Compound  System  Functional  Remark  Vertical (+2 → +1) level relative to the valence band maximum of 4H-SiC [eV]  Structural relaxation energy after vertical charging, q = +2 to q = +1 [eV]  Vertical (+1 → +2) level relative to the valence band maximum of 4H-SiC [eV]  Structural relaxation energy after vertical charging, q = +1 to q = +2 [eV]  1D configuration coordinate offset ΔQ, charge states +2/+1 [amu^½ Å]
interstitial C near the interface of SiO2 with the polar 4H-SiC faces, (0001) and (000-1)  2.4 Å into the 4H-SiC from interface 2, the C face, (000-1), of 4H-SiC against SiO2, bonded to 2 C at charge +2, bonded to 2 C + 2 Si at charge -2  HSE06  one site in one model; this method missed its lab check; includes rebonding  1.86  0.73  0.12  1.00  1.4